## MgPb₃S₄ (No. 12), +1% isotropic strain within the (001) plane
DFT-r2SCAN results
hole conductivity effective mass (directional harmonic mean): 0.254 m0
ΔE vs. the undeformed cell: 1.475 meV per atom
mean in-plane normal stress in the tension-positive convention: 1.001 GPa

## C4H6O4 (P21/c)
HSE06+D3(BJ) results
computed energy band gap: 5.28 eV

## V₂MoSe₆ (No. 2), ordered, space group P-1
PET-MAD-S 1.6 (machine-learned potential) results
remark: doubtful: it includes the strain energy of another functional's geometry
relative energy vs. C2/m ordering: 21.46 meV per atom

## Cu₂HgSiSeS₂Te (No. 8), under uniaxial strain of +1% in the [001] direction
revM11 results
computed minimum direct band gap: 5.717 eV

## 4H(b)-tantalum diselenide, under uniaxial strain of -1.6% in the [11-20] direction
r²SCAN+D3(BJ) results
near-Fermi-level density of states (DOS, window half-width ≈ 0.4 eV): 0.523 states/eV per atom
ΔE vs. the undeformed cell: 2.806 meV per atom
uniaxial stress σ (positive in tension): -2.443 GPa

## In₅MnPt₆ (No. 71)
DFT (LDA) results
computed energy band gap: 0.00 eV

## Ba2NbSnO6 (P4/mmm)
SevenNet-l3i5 (machine-learned potential) results
lowest zone-center optical phonon frequency (negative if imaginary): 74.30 cm-1

## Sr6AsP2At3 (C2/m), -2% uniaxial strain along [100]
DFT-HSE06 results
computed energy band gap: 2.18 eV

## Hg₂Be₄S₃Se₃ (No. 156)
r²SCANh results
computed energy band gap: 2.00 eV

## AuCu₂GaS₄ (No. 40)
DFT-PBEsol results
computed energy band gap: 0.00 eV

## In₅AlP₄Sb₂ (No. 156)
DFT-PBEsol results
Voigt–Reuss–Hill shear modulus: 27.07 GPa
E_Hill: 70.25 GPa
C11: 97.94 GPa
C12: 39.24 GPa
C13: 33.57 GPa
C33: 113.0 GPa

## NiNa2Mn2O6 (R3), on the lattice of NiAg2Mn2O6
PBEsol+DMFT results
long-time d-shell moment in the paramagnet (maximum over sites): 2.955 μB
largest instantaneous d-shell magnetic moment: 3.132 μB

## AlGa2N2P (P3m1)
r²SCAN-L results
near-Fermi-level density of states (DOS, window half-width ≈ 0.2 eV): 0.052 states/eV per atom

## BaMgSbH (No. 129)
DFT-PBEsol results
remark: doubtful
total (electronic + ionic) dielectric constant: 17.0

## CaCrRh₂ (No. 123), at a pressure of 3 GPa
DFT-PBEsol results
orbital magnetic moment of the most magnetic element: 0.026 μB

## Ta2W3Co4 (P-3m1)
DFT-HSE06 results
formation enthalpy: -0.07 eV/atom

## FePt6Pd (P4/mmm)
WC results
computed energy band gap: 0.00 eV

## ErPSe4 (I41/amd)
DFT-PBEsol results
magnetic moment: 0.48 μB per atom

## CuAgCdSiSe₂Te₂ (No. 1)
DFT-PBEsol results
formation enthalpy: -0.22 eV/atom

## Ga₅Al₃As₈ (No. 160), under uniaxial strain of -1% in the [11-20] direction
DFT-PBEsol results
hole conductivity effective mass (directional harmonic mean): 0.131 m0
ΔE vs. the undeformed cell: 0.843 meV per atom
uniaxial stress σ (positive in tension): -1.126 GPa

## SmB5C (P4mm), +1% biaxial strain in the (001) plane
SevenNet-l3i5 (machine-learned potential) results
volume: 9.9 Å³ per atom

## Co₅Al₄ (No. 139), -3% isotropic strain within the (001) plane
MACE-MPA-0 (machine-learned potential) results
volume: 11.8 Å³ per atom

## Sc₃CoAg₂ (No. 123), +2.25% isotropic strain within the (001) plane
MS0 results
near-Fermi-level density of states (DOS, window half-width ≈ 0.2 eV): 0.635 states/eV per atom
near-EF spin polarization: 10.02 %
max. atomic spin moment ms: 1.398 μB

## HfCrAl₆ (No. 123)
DFT-r2SCAN results
remark: doubtful; without LO-TO splitting
top zone-centre optical mode: 351 cm-1

## LaTlSeTe (No. 187)
DFT-HSE06 results
ρ_calc: 6.479 g/cm3
average nearest-neighbour interatomic distance: 3.186 Å
a: 4.511 Å
lattice parameter c: 15.99 Å
average La-site bond length (6 nearest neighbors): 3.125 Å

## YScTl₂Se₄ (No. 1)
DFT-PBEsol results
remark: doubtful
CBM effective mass: 0.80 m0

## Sb₂AsO₂ (No. 12)
HSE06+D3(BJ) results
remark: doubtful: it includes the strain energy of another functional's geometry
formation enthalpy: -0.71 eV/atom

## Ir7Ga (Fm-3m)
SevenNet-0 (machine-learned potential) results
lowest zone-center optical phonon frequency (negative if imaginary): 37.68 cm-1

## ZrNb2VN4 (P2/m), spins ferromagnetic
DFT-r2SCAN results
magnetic moment: 0.18 μB per atom

## Pt4Cu3 (R3)
DFT-r2SCAN results
near-Fermi-level density of states (DOS, window half-width ≈ 0.2 eV): 0.752 states/eV per atom

## Rb₂SiSb₂ (No. 72)
DFT-HSE06 results
computed energy band gap: 1.18 eV

## NiPt2Cu3 (Pmmm)
DFT-PBEsol results
volume: 12.5 Å³ per atom